K4ZnO3 (No. 2) by DFT (r2SCAN) -> bulk over shear modulus 2.70, longitudinal sound speed 3.94 km/s, transverse sound speed 1.96 km/s, mean sound speed 2.20 km/s, Debye temperature 245 K, minimum lattice thermal conductivity 0.61 W/(m K)